Relaxed structures from a DFT study of Ta on Ag's site at the 1/2⟨110⟩ edge dislocation in Ag (Fm-3m)

They can include metastable forms and reference structures, such as a clean host or a free molecule. Learned potentials proposed many of the starting structures, and made any amorphous part.

The defect in the dipole's cell (Ag743Ta), relaxed in PBEsol with the first 500 atoms held:
744
Lattice="44.7243 0 0 0.0742 28.0606 2.4825 0 0 9.93" pbc="T T T"
Ag 2.851 1.278 0.74
Ag 17.828 1.309 0.727
Ag 5.831 1.37 0.713
Ag 8.823 1.406 0.7
Ag 11.834 1.407 0.698
Ag 14.84 1.382 0.706
Ag 26.768 0.944 0.816
Ag 29.738 0.881 0.825
Ag 32.713 0.858 0.827
Ag 35.686 0.871 0.828
Ag 38.652 0.923 0.821
Ag 41.619 1.02 0.801
Ag 23.794 1.052 0.793
Ag 44.594 1.149 0.772
Ag 20.813 1.187 0.76
Ag 2.205 8.219 0.763
Ag 18.615 8.267 0.823
Ag 4.942 8.344 0.886
Ag 15.89 8.344 0.969
Ag 7.666 8.354 1.034
Ag 10.408 8.318 1.119
Ag 13.159 8.323 1.093
Ag 7.291 3.689 1.427
Ag 10.323 3.689 1.405
Ag 13.361 3.683 1.412
Ag 16.388 3.652 1.448
Ag 22.384 3.413 1.539
Ag 1.283 3.509 1.516
Ag 19.396 3.549 1.497
Ag 4.277 3.631 1.471
Ag 36.99 10.206 1.524
Ag 39.812 10.262 1.542
Ag 28.304 3.215 1.581
Ag 31.247 3.175 1.585
Ag 34.188 3.17 1.587
Ag 37.128 3.201 1.586
Ag 25.353 3.294 1.567
Ag 40.073 3.27 1.574
Ag 43.03 3.377 1.551
Ag 42.62 10.367 1.566
Ag 0.684 10.513 1.605
Ag 39.712 17.345 1.584
Ag 3.462 10.659 1.667
Ag 6.243 10.733 1.748
Ag 17.342 10.686 1.708
Ag 42.49 17.479 1.653
Ag 0.55 17.631 1.697
Ag 3.353 17.748 1.724
Ag 6.171 17.817 1.743
Ag 14.646 17.824 1.748
Ag 9.02 10.729 1.817
Ag 11.79 10.718 1.832
Ag 14.562 10.723 1.789
Ag 8.997 17.844 1.758
Ag 11.822 17.844 1.761
Ag 8.808 5.973 2.09
Ag 11.844 5.965 2.076
Ag 14.892 5.957 2.115
Ag 17.975 5.896 2.209
Ag 5.738 5.956 2.161
Ag 41.464 5.625 2.344
Ag 23.972 5.651 2.331
Ag 44.409 5.737 2.311
Ag 21.005 5.773 2.288
Ag 2.676 5.865 2.253
Ag 29.819 5.511 2.363
Ag 32.726 5.492 2.366
Ag 35.631 5.503 2.367
Ag 38.542 5.545 2.361
Ag 26.904 5.562 2.354
Ag 38.371 12.588 2.378
Ag 41.173 12.672 2.41
Ag 43.964 12.809 2.443
Ag 7.437 27.154 2.445
Ag 10.408 27.176 2.444
Ag 13.383 27.163 2.445
Ag 2.026 12.96 2.481
Ag 4.818 13.067 2.527
Ag 40.976 19.775 2.482
Ag 40.269 26.726 2.541
Ag 43.249 26.849 2.509
Ag 1.503 26.981 2.479
Ag 19.326 27.015 2.471
Ag 4.472 27.089 2.455
Ag 16.354 27.112 2.452
Ag 7.614 13.105 2.576
Ag 10.404 13.104 2.605
Ag 13.193 13.098 2.594
Ag 15.985 13.076 2.55
Ag 43.745 19.926 2.555
Ag 1.839 20.052 2.575
Ag 4.688 20.14 2.578
Ag 7.549 20.188 2.581
Ag 10.413 20.203 2.584
Ag 13.275 20.193 2.583
Ag 34.289 26.625 2.573
Ag 37.287 26.649 2.564
Ag 1.36 1.215 3.238
Ag 4.34 1.331 3.207
Ag 19.32 1.252 3.226
Ag 7.325 1.394 3.187
Ag 10.328 1.41 3.181
Ag 13.339 1.399 3.183
Ag 16.335 1.353 3.197
Ag 34.17 7.833 3.171
Ag 37.033 7.854 3.174
Ag 39.893 7.911 3.177
Ag 42.737 8.008 3.181
Ag 0.821 8.142 3.21
Ag 39.749 14.986 3.238
Ag 28.253 0.907 3.305
Ag 31.225 0.865 3.309
Ag 34.2 0.86 3.31
Ag 37.169 0.891 3.308
Ag 25.282 0.993 3.289
Ag 40.134 0.966 3.295
Ag 22.304 1.118 3.26
Ag 43.105 1.082 3.269
Ag 19.987 8.192 3.252
Ag 3.578 8.291 3.299
Ag 42.539 15.107 3.282
Ag 0.601 15.26 3.319
Ag 17.251 8.322 3.375
Ag 6.304 8.363 3.445
Ag 3.395 15.386 3.351
Ag 6.198 15.457 3.383
Ag 9.004 15.478 3.409
Ag 11.808 15.476 3.415
Ag 14.612 15.46 3.395
Ag 0.195 22.325 3.434
Ag 3.134 22.431 3.405
Ag 6.052 22.502 3.391
Ag 8.961 22.537 3.387
Ag 11.866 22.54 3.388
Ag 14.774 22.515 3.392
Ag 14.527 8.338 3.522
Ag 41.941 22.197 3.485
Ag 9.034 8.334 3.572
Ag 11.785 8.315 3.603
Ag 38.895 22.092 3.571
Ag 5.781 3.67 3.93
Ag 8.806 3.692 3.894
Ag 11.843 3.686 3.887
Ag 14.876 3.675 3.91
Ag 23.871 3.349 4.037
Ag 41.549 3.32 4.047
Ag 44.516 3.442 4.017
Ag 20.892 3.481 4.002
Ag 2.778 3.575 3.977
Ag 17.894 3.609 3.955
Ag 38.402 10.228 4.015
Ag 41.218 10.309 4.035
Ag 26.83 3.249 4.058
Ag 29.776 3.19 4.066
Ag 32.718 3.168 4.068
Ag 35.658 3.181 4.069
Ag 38.599 3.23 4.064
Ag 44.016 10.436 4.065
Ag 2.073 10.59 4.115
Ag 41.101 17.405 4.104
Ag 4.852 10.708 4.189
Ag 15.952 10.715 4.233
Ag 43.88 17.557 4.16
Ag 1.949 17.695 4.195
Ag 4.76 17.789 4.216
Ag 7.584 17.835 4.234
Ag 10.41 17.846 4.244
Ag 13.234 17.837 4.239
Ag 43.327 24.556 4.23
Ag 1.575 24.684 4.197
Ag 4.529 24.784 4.176
Ag 7.472 24.844 4.168
Ag 16.298 24.805 4.175
Ag 10.412 24.866 4.168
Ag 13.353 24.854 4.169
Ag 7.633 10.738 4.27
Ag 10.406 10.721 4.314
Ag 13.175 10.72 4.3
Ag 37.328 24.352 4.319
Ag 40.337 24.427 4.273
Ag 16.433 5.937 4.64
Ag 7.278 5.972 4.6
Ag 10.327 5.968 4.559
Ag 13.363 5.963 4.571
Ag 19.499 5.839 4.736
Ag 4.199 5.92 4.693
Ag 28.363 5.532 4.842
Ag 31.273 5.498 4.847
Ag 34.178 5.494 4.849
Ag 37.086 5.52 4.848
Ag 25.441 5.602 4.827
Ag 40.001 5.581 4.837
Ag 22.495 5.708 4.795
Ag 42.932 5.678 4.812
Ag 1.173 5.801 4.769
Ag 39.773 12.623 4.877
Ag 42.57 12.736 4.909
Ag 0.633 12.886 4.944
Ag 39.609 19.711 4.902
Ag 2.988 27.04 4.948
Ag 5.954 27.127 4.931
Ag 14.869 27.143 4.93
Ag 17.839 27.069 4.942
Ag 8.922 27.17 4.926
Ag 11.896 27.174 4.927
Ag 3.421 13.022 4.986
Ag 6.216 13.094 5.035
Ag 42.354 19.851 5.01
Ag 38.779 26.68 5.037
Ag 41.759 26.784 5.008
Ag 44.739 26.916 4.976
Ag 20.815 26.952 4.968
Ag 9.01 13.107 5.078
Ag 11.798 13.101 5.087
Ag 14.588 13.092 5.058
Ag 0.425 19.994 5.052
Ag 3.261 20.101 5.06
Ag 6.118 20.168 5.062
Ag 8.981 20.199 5.065
Ag 11.844 20.201 5.067
Ag 14.705 20.178 5.064
Ag 35.791 26.632 5.053
Ag 44.594 1.149 5.736
Ag 20.813 1.187 5.725
Ag 2.851 1.278 5.705
Ag 17.828 1.309 5.692
Ag 5.831 1.37 5.678
Ag 8.823 1.406 5.665
Ag 11.834 1.407 5.663
Ag 14.84 1.382 5.671
Ag 35.602 7.84 5.655
Ag 38.464 7.878 5.658
Ag 41.318 7.954 5.66
Ag 44.147 8.07 5.673
Ag 2.206 8.219 5.728
Ag 41.145 15.039 5.744
Ag 26.768 0.944 5.781
Ag 29.738 0.881 5.79
Ag 32.713 0.858 5.792
Ag 35.686 0.87 5.793
Ag 38.651 0.923 5.786
Ag 41.619 1.02 5.766
Ag 23.794 1.052 5.758
Ag 18.615 8.267 5.788
Ag 43.932 15.184 5.784
Ag 1.997 15.329 5.818
Ag 4.796 15.429 5.849
Ag 4.942 8.344 5.851
Ag 15.89 8.344 5.934
Ag 7.601 15.472 5.88
Ag 10.407 15.479 5.898
Ag 13.21 15.471 5.89
Ag 43.437 22.262 5.939
Ag 1.668 22.382 5.9
Ag 4.594 22.471 5.879
Ag 7.507 22.523 5.871
Ag 10.414 22.542 5.87
Ag 13.32 22.531 5.872
Ag 16.231 22.489 5.879
Ag 7.666 8.354 5.999
Ag 40.428 22.137 6.005
Ag 10.408 8.318 6.084
Ag 13.159 8.323 6.058
Ag 4.277 3.631 6.436
Ag 7.291 3.689 6.392
Ag 10.324 3.689 6.37
Ag 13.361 3.683 6.378
Ag 16.388 3.652 6.413
Ag 28.304 3.215 6.546
Ag 25.353 3.294 6.532
Ag 40.073 3.27 6.54
Ag 22.384 3.413 6.504
Ag 43.03 3.377 6.516
Ag 1.283 3.509 6.481
Ag 19.396 3.549 6.462
Ag 36.99 10.206 6.489
Ag 39.812 10.262 6.507
Ag 42.62 10.367 6.531
Ag 39.712 17.345 6.549
Ag 31.247 3.175 6.55
Ag 34.188 3.17 6.552
Ag 37.128 3.201 6.55
Ag 0.684 10.512 6.57
Ag 3.462 10.659 6.632
Ag 42.49 17.479 6.618
Ag 8.942 24.859 6.65
Ag 6.243 10.733 6.713
Ag 17.343 10.687 6.673
Ag 0.55 17.631 6.662
Ag 3.353 17.748 6.689
Ag 6.171 17.817 6.708
Ag 8.997 17.844 6.723
Ag 11.822 17.844 6.725
Ag 14.646 17.824 6.713
Ag 41.834 24.489 6.733
Ag 0.092 24.622 6.695
Ag 3.054 24.738 6.667
Ag 6.001 24.819 6.653
Ag 14.825 24.834 6.654
Ag 17.773 24.765 6.664
Ag 11.883 24.864 6.651
Ag 9.02 10.73 6.781
Ag 11.79 10.718 6.797
Ag 14.563 10.723 6.754
Ag 38.835 24.379 6.779
Ag 11.843 5.965 7.041
Ag 5.738 5.956 7.126
Ag 8.807 5.973 7.055
Ag 14.893 5.957 7.08
Ag 2.676 5.865 7.218
Ag 17.974 5.896 7.174
Ag 29.819 5.511 7.328
Ag 32.726 5.492 7.331
Ag 35.631 5.503 7.332
Ag 38.542 5.546 7.326
Ag 26.904 5.562 7.319
Ag 41.464 5.625 7.309
Ag 23.972 5.651 7.296
Ag 44.409 5.737 7.276
Ag 21.005 5.773 7.252
Ag 38.371 12.589 7.343
Ag 41.173 12.673 7.375
Ag 43.964 12.809 7.408
Ag 2.026 12.96 7.446
Ag 40.976 19.775 7.447
Ag 1.503 26.981 7.444
Ag 19.326 27.015 7.436
Ag 4.472 27.089 7.42
Ag 16.354 27.112 7.416
Ag 7.437 27.154 7.41
Ag 10.408 27.176 7.409
Ag 13.383 27.163 7.411
Ag 4.818 13.067 7.492
Ag 7.614 13.105 7.541
Ag 15.985 13.076 7.515
Ag 43.745 19.926 7.52
Ag 1.839 20.052 7.54
Ag 4.688 20.14 7.543
Ag 7.549 20.188 7.546
Ag 10.413 20.203 7.549
Ag 13.275 20.193 7.548
Ag 34.289 26.625 7.538
Ag 37.287 26.649 7.529
Ag 40.269 26.726 7.506
Ag 43.249 26.849 7.474
Ag 10.404 13.104 7.57
Ag 13.192 13.098 7.559
Ag 10.327 1.41 8.146
Ag 13.339 1.398 8.148
Ag 34.17 7.833 8.136
Ag 37.033 7.854 8.139
Ag 39.893 7.911 8.141
Ag 42.737 8.008 8.146
Ag 22.304 1.118 8.225
Ag 43.105 1.082 8.234
Ag 1.36 1.215 8.203
Ag 4.34 1.331 8.172
Ag 19.32 1.252 8.191
Ag 7.325 1.394 8.152
Ag 16.335 1.353 8.162
Ag 0.821 8.142 8.175
Ag 19.987 8.192 8.217
Ag 39.749 14.986 8.203
Ag 42.539 15.107 8.247
Ag 28.253 0.907 8.27
Ag 31.225 0.865 8.274
Ag 34.2 0.86 8.275
Ag 37.169 0.891 8.273
Ag 25.282 0.993 8.254
Ag 40.134 0.966 8.26
Ag 3.578 8.291 8.264
Ag 17.251 8.322 8.34
Ag 0.601 15.26 8.284
Ag 3.395 15.386 8.316
Ag 6.198 15.457 8.348
Ag 6.304 8.363 8.41
Ag 9.004 15.478 8.374
Ag 11.808 15.476 8.38
Ag 14.612 15.46 8.36
Ag 41.941 22.198 8.45
Ag 0.196 22.325 8.399
Ag 3.134 22.43 8.37
Ag 6.052 22.502 8.356
Ag 8.961 22.537 8.352
Ag 11.866 22.54 8.353
Ag 14.774 22.515 8.357
Ag 9.034 8.333 8.537
Ag 14.527 8.338 8.487
Ag 38.895 22.092 8.536
Ag 11.785 8.315 8.568
Ag 2.778 3.575 8.942
Ag 17.894 3.609 8.92
Ag 5.782 3.67 8.895
Ag 8.805 3.692 8.86
Ag 11.843 3.686 8.852
Ag 14.877 3.675 8.874
Ag 26.83 3.249 9.023
Ag 29.776 3.19 9.031
Ag 32.718 3.168 9.033
Ag 35.658 3.181 9.034
Ag 38.599 3.23 9.029
Ag 23.871 3.349 9.002
Ag 41.55 3.319 9.012
Ag 44.516 3.442 8.982
Ag 20.893 3.481 8.967
Ag 38.402 10.228 8.98
Ag 41.218 10.309 9
Ag 44.016 10.436 9.03
Ag 2.073 10.59 9.08
Ag 41.101 17.405 9.068
Ag 43.88 17.557 9.124
Ag 4.529 24.783 9.141
Ag 7.472 24.844 9.133
Ag 16.298 24.805 9.14
Ag 10.413 24.866 9.133
Ag 13.353 24.854 9.134
Ag 4.852 10.708 9.154
Ag 7.633 10.737 9.235
Ag 15.952 10.715 9.198
Ag 1.949 17.695 9.159
Ag 4.761 17.789 9.18
Ag 7.584 17.835 9.198
Ag 10.41 17.847 9.208
Ag 13.234 17.837 9.203
Ag 40.337 24.427 9.238
Ag 43.327 24.556 9.195
Ag 1.575 24.684 9.162
Ag 10.405 10.721 9.279
Ag 13.175 10.721 9.265
Ag 37.328 24.352 9.284
Ag 10.328 5.968 9.524
Ag 13.363 5.963 9.535
Ag 16.434 5.937 9.606
Ag 7.278 5.973 9.566
Ag 1.173 5.801 9.734
Ag 19.5 5.839 9.701
Ag 4.199 5.92 9.658
Ag 28.363 5.532 9.807
Ag 31.273 5.498 9.812
Ag 34.178 5.494 9.814
Ag 37.086 5.52 9.813
Ag 25.441 5.602 9.792
Ag 40.001 5.581 9.802
Ag 22.495 5.708 9.76
Ag 42.932 5.678 9.777
Ag 39.773 12.623 9.842
Ag 42.57 12.736 9.874
Ag 0.633 12.886 9.909
Ag 39.609 19.711 9.866
Ag 44.739 26.916 9.94
Ag 2.988 27.04 9.912
Ag 20.815 26.952 9.932
Ag 5.954 27.127 9.895
Ag 14.869 27.143 9.894
Ag 17.839 27.069 9.906
Ag 8.921 27.17 9.89
Ag 11.896 27.174 9.892
Ag 3.421 13.022 9.951
Ag 6.216 13.094 10
Ag 9.01 13.106 10.043
Ag 14.588 13.092 10.023
Ag 42.354 19.851 9.974
Ag 0.425 19.994 10.016
Ag 3.261 20.101 10.024
Ag 6.118 20.168 10.026
Ag 8.981 20.199 10.029
Ag 11.844 20.201 10.031
Ag 14.705 20.178 10.028
Ag 35.791 26.632 10.017
Ag 38.779 26.68 10.001
Ag 41.759 26.784 9.972
Ag 11.798 13.101 10.052
Ag 35.602 7.84 10.62
Ag 38.464 7.878 10.623
Ag 41.318 7.954 10.625
Ag 44.147 8.07 10.638
Ag 41.145 15.039 10.708
Ag 43.932 15.184 10.748
Ag 1.997 15.329 10.782
Ag 4.796 15.429 10.813
Ag 7.601 15.472 10.844
Ag 4.595 22.471 10.843
Ag 7.507 22.523 10.835
Ag 10.414 22.542 10.834
Ag 13.32 22.531 10.836
Ag 16.231 22.489 10.843
Ag 10.406 15.479 10.862
Ag 13.21 15.471 10.854
Ag 43.437 22.262 10.903
Ag 1.668 22.382 10.864
Ag 40.428 22.137 10.969
Ag 3.054 24.739 11.631
Ag 6.002 24.819 11.617
Ag 14.825 24.834 11.618
Ag 17.773 24.765 11.628
Ag 8.943 24.859 11.614
Ag 11.883 24.864 11.615
Ag 38.835 24.379 11.743
Ag 41.834 24.489 11.697
Ag 0.092 24.622 11.659
Ag 21.37 8.112 0.733
Ag 28.516 10.225 1.528
Ag 31.339 10.191 1.512
Ag 34.163 10.189 1.512
Ag 25.703 10.293 1.552
Ag 22.903 10.405 1.584
Ag 20.122 10.563 1.635
Ag 25.84 17.377 1.575
Ag 23.054 17.517 1.642
Ag 20.27 17.664 1.699
Ag 17.465 17.769 1.725
Ag 30.03 19.699 2.215
Ag 32.778 19.72 2.153
Ag 35.523 19.694 2.203
Ag 32.759 12.558 2.337
Ag 35.565 12.558 2.349
Ag 38.249 19.675 2.344
Ag 27.154 12.612 2.387
Ag 29.957 12.568 2.352
Ag 24.357 12.706 2.42
Ag 27.301 19.707 2.358
Ag 21.569 12.855 2.456
Ag 18.779 12.995 2.499
Ag 24.572 19.807 2.487
Ag 25.292 26.756 2.534
Ag 22.304 26.887 2.503
Ag 21.799 19.96 2.551
Ag 18.982 20.08 2.573
Ag 16.134 20.155 2.578
Ag 31.277 26.631 2.573
Ag 28.275 26.669 2.56
Ag 31.308 7.836 3.171
Ag 25.596 7.934 3.177
Ag 28.447 7.868 3.172
Ag 22.768 8.041 3.196
Ag 31.375 14.935 3.156
Ag 34.163 14.928 3.152
Ag 36.954 14.932 3.189
Ag 25.788 15.017 3.235
Ag 28.582 14.952 3.186
Ag 22.998 15.147 3.286
Ag 20.209 15.297 3.323
Ag 17.414 15.406 3.36
Ag 20.631 22.358 3.433
Ag 17.692 22.455 3.403
Ag 23.61 22.231 3.482
Ag 26.655 22.116 3.576
Ag 29.728 22.069 3.657
Ag 32.777 22.069 3.678
Ag 35.817 22.061 3.654
Ag 32.77 17.315 3.922
Ag 35.543 17.301 3.95
Ag 27.108 10.244 4.023
Ag 29.927 10.202 4.001
Ag 32.751 10.191 3.992
Ag 35.578 10.193 3.999
Ag 24.3 10.34 4.049
Ag 27.223 17.332 4.028
Ag 30.008 17.309 3.958
Ag 38.321 17.309 4.025
Ag 21.512 10.485 4.089
Ag 24.438 17.438 4.098
Ag 18.732 10.633 4.151
Ag 21.666 17.593 4.159
Ag 18.868 17.723 4.194
Ag 16.057 17.801 4.22
Ag 22.227 24.588 4.225
Ag 19.252 24.716 4.192
Ag 31.258 24.346 4.346
Ag 34.298 24.344 4.348
Ag 28.23 24.375 4.316
Ag 25.217 24.462 4.269
Ag 31.399 19.713 4.648
Ag 34.152 19.712 4.646
Ag 28.555 12.585 4.848
Ag 31.359 12.56 4.826
Ag 34.163 12.554 4.822
Ag 36.969 12.567 4.845
Ag 28.663 19.685 4.763
Ag 36.887 19.674 4.75
Ag 25.754 12.651 4.883
Ag 22.96 12.776 4.922
Ag 25.942 19.737 4.911
Ag 20.174 12.929 4.958
Ag 17.383 13.045 5.007
Ag 23.193 19.884 5.006
Ag 20.398 20.026 5.048
Ag 26.783 26.702 5.035
Ag 23.797 26.819 5.002
Ag 17.56 20.123 5.058
Ag 29.774 26.643 5.052
Ag 32.782 26.624 5.055
Ag 29.979 14.937 5.648
Ag 32.77 14.93 5.631
Ag 35.558 14.926 5.649
Ag 29.875 7.848 5.654
Ag 32.74 7.83 5.651
Ag 27.019 7.893 5.66
Ag 24.179 7.982 5.667
Ag 21.369 8.111 5.697
Ag 27.185 14.966 5.689
Ag 38.353 14.95 5.695
Ag 24.391 15.071 5.743
Ag 21.602 15.223 5.786
Ag 18.812 15.359 5.825
Ag 16.013 15.439 5.86
Ag 22.117 22.293 5.936
Ag 19.158 22.41 5.898
Ag 25.123 22.172 6.003
Ag 28.191 22.084 6.098
Ag 37.354 22.066 6.1
Ag 31.257 22.068 6.154
Ag 34.294 22.064 6.158
Ag 31.39 17.313 6.422
Ag 34.156 17.309 6.407
Ag 28.516 10.224 6.492
Ag 31.341 10.186 6.477
Ag 34.164 10.189 6.476
Ag 25.703 10.291 6.516
Ag 22.9 10.399 6.548
Ag 28.608 17.309 6.48
Ag 36.93 17.296 6.467
Ag 20.122 10.564 6.599
Ag 25.831 17.368 6.552
Ag 23.051 17.514 6.621
Ag 20.269 17.664 6.657
Ag 17.465 17.768 6.691
Ag 23.719 24.524 6.729
Ag 20.738 24.655 6.688
Ag 32.778 24.345 6.832
Ag 35.816 24.342 6.819
Ag 26.722 24.4 6.778
Ag 29.741 24.351 6.817
Ag 32.776 19.718 7.114
Ag 30.033 19.71 7.172
Ag 35.524 19.691 7.17
Ag 29.959 12.565 7.315
Ag 32.76 12.556 7.303
Ag 35.564 12.558 7.314
Ag 27.302 19.682 7.33
Ag 38.249 19.675 7.309
Ag 27.154 12.613 7.35
Ag 24.354 12.702 7.383
Ag 21.568 12.853 7.422
Ag 24.566 19.813 7.445
Ag 18.78 12.997 7.464
Ag 21.801 19.96 7.517
Ag 18.98 20.079 7.536
Ag 16.133 20.155 7.544
Ag 31.276 26.629 7.538
Ag 28.276 26.665 7.527
Ag 25.292 26.753 7.501
Ag 22.305 26.885 7.468
Ag 31.307 7.837 8.136
Ag 25.596 7.935 8.143
Ag 28.447 7.869 8.138
Ag 31.373 14.932 8.117
Ag 34.161 14.928 8.119
Ag 22.769 8.042 8.161
Ag 36.953 14.932 8.153
Ag 25.789 15.026 8.202
Ag 28.58 14.961 8.155
Ag 22.998 15.143 8.248
Ag 20.212 15.298 8.29
Ag 17.415 15.407 8.325
Ag 23.608 22.234 8.449
Ag 20.63 22.358 8.394
Ag 17.692 22.455 8.369
Ag 26.655 22.11 8.535
Ag 29.735 22.075 8.621
Ag 32.77 22.066 8.644
Ag 35.817 22.06 8.619
Ag 30.004 17.31 8.92
Ag 32.789 17.313 8.888
Ag 35.551 17.3 8.915
Ag 29.926 10.206 8.966
Ag 32.752 10.187 8.958
Ag 35.578 10.193 8.964
Ag 24.302 10.345 9.014
Ag 27.108 10.251 8.987
Ta 27.224 17.339 8.991
Ag 38.327 17.309 8.99
Ag 21.51 10.481 9.054
Ag 18.732 10.634 9.116
Ag 24.441 17.436 9.066
Ag 21.648 17.595 9.123
Ag 18.86 17.724 9.16
Ag 16.051 17.802 9.185
Ag 25.221 24.452 9.235
Ag 22.223 24.592 9.19
Ag 19.251 24.716 9.157
Ag 34.296 24.341 9.311
Ag 28.228 24.368 9.282
Ag 31.262 24.351 9.313
Ag 31.4 19.713 9.615
Ag 34.15 19.709 9.609
Ag 28.667 19.678 9.73
Ag 36.886 19.674 9.716
Ag 28.555 12.588 9.815
Ag 31.36 12.558 9.788
Ag 34.164 12.554 9.789
Ag 36.969 12.567 9.809
Ag 25.755 12.658 9.85
Ag 22.96 12.774 9.884
Ag 20.173 12.929 9.926
Ag 25.941 19.729 9.87
Ag 17.383 13.045 9.971
Ag 23.196 19.887 9.975
Ag 20.398 20.025 10.011
Ag 17.563 20.123 10.024
Ag 29.773 26.642 10.017
Ag 32.785 26.626 10.021
Ag 26.783 26.701 9.999
Ag 23.8 26.815 9.965
Ag 32.74 7.831 10.617
Ag 27.019 7.896 10.623
Ag 29.876 7.85 10.619
Ag 24.179 7.985 10.632
Ag 29.985 14.933 10.619
Ag 32.77 14.931 10.596
Ag 35.56 14.926 10.615
Ag 38.354 14.95 10.66
Ag 27.186 14.989 10.65
Ag 24.387 15.068 10.714
Ag 21.604 15.224 10.753
Ag 16.012 15.439 10.826
Ag 18.811 15.359 10.789
Ag 22.114 22.296 10.9
Ag 19.16 22.41 10.862
Ag 25.118 22.171 10.971
Ag 28.2 22.089 11.067
Ag 31.25 22.066 11.121
Ag 34.293 22.064 11.119
Ag 37.353 22.067 11.066
Ag 28.615 17.319 11.431
Ag 31.392 17.316 11.373
Ag 34.158 17.309 11.38
Ag 36.931 17.297 11.43
Ag 26.721 24.4 11.745
Ag 23.716 24.529 11.694
Ag 20.737 24.655 11.654
Ag 32.778 24.344 11.797
Ag 35.816 24.342 11.784
Ag 29.742 24.355 11.786
